crystal  symmetry  system  theory  remark  result
beta-Si3N4  P63/m  phosphorus-for-silicon substitution adjacent to a carbon-for-silicon substitution, in the q = -3 charge state  r2SCAN meta-GGA  such values missed their lab check  N 1s initial-state CLS (binding-energy scale, perfect-crystal reference) of one atom at a distance of 3.6 Å from the defect centre -1.35 eV; Si 2p initial-state CLS (binding-energy scale, perfect-crystal reference) of one atom at a distance of 3.8 Å from the defect centre -2.26 eV; Si 2p initial-state CLS (binding-energy scale, perfect-crystal reference) of one atom at a distance of 3.9 Å from the defect centre -2.19 eV; N 1s initial-state CLS (binding-energy scale, perfect-crystal reference) of one atom at a distance of 4.0 Å from the defect centre -3.51 eV; Si 2p initial-state CLS (binding-energy scale, perfect-crystal reference) of one atom at a distance of 4.8 Å from the defect centre -2.00 eV; Si 2p initial-state CLS (binding-energy scale, perfect-crystal reference) of one atom at a distance of 5.0 Å from the defect centre -2.07 eV
wurtzite AlN  P63mc  tantalum-for-aluminum substitution, in the q = +2 charge state  r2SCAN meta-GGA  such values missed their lab check  N 1s binding-energy shift from the defect-free crystal in the initial-state approximation (average of 3 atoms 1.9 Å from the defect center) 2.05 eV; N 1s initial-state CLS (binding-energy scale, perfect-crystal reference) of one atom at a distance of 2.0 Å from the defect centre 2.19 eV; N 1s initial-state CLS (binding-energy scale, perfect-crystal reference) of one atom at a distance of 2.9 Å from the defect centre 1.34 eV